Calculated properties

r²SCAN+rVV10 predicts that a surface O atom (bonded to 2 H and 2 Zn; donating an H bond to F, donating an H bond to O; 0.1 Å below the adsorbate-free surface's top heavy atom) beside reacted MoF6 (turned into F6MoO (with O from the slab, on In and Zn)) on amorphous InGaZnO<sub>4</sub> with 6.9 OH groups/nm² (coverage = 0.86/nm2) (remark: one small patch, and a learned potential made the glass; the surface is metastable, as it has a lower form; other products may be lower) has a smallest bonded O–H distance of 0.99 Å, a longest O–H bond length of 1.01 Å, a smallest bonded O–Zn distance of 2.10 Å, a longest O–Zn bond length of 2.23 Å, a H···O distance as donor D in D–H···O of 1.64 Å and a H···F distance as donor D in D–H···F of 1.65 Å.